Computed values

| compound | system | method | inter-chain binding energy per unit length at the HSE06+MBD level [meV/Å] |
|---|---|---|---|
| orthorhombic SiSe₂ | scheme: MBD, parts: chains | HSE06+MBD | 85 |